Calculated properties

We ran r2SCAN+rVV10 on tricarbonyl(trimethylenemethane)ruthenium adsorbed on Co(0001) (clean surface) (cell footprint 0.84 nm²) (remark: the adsorbed molecule has a nearly broken bond) and found that its minimum interatomic distance between C of the adsorbed molecule and Co of the substrate surface is 1.92 Å, its minimum interatomic distance between Ru of the adsorbed molecule and Co of the substrate surface is 2.51 Å, its maximum Ru-C bond elongation upon adsorption is 59 % and its adsorbate net charge from Bader analysis is -1.24 e.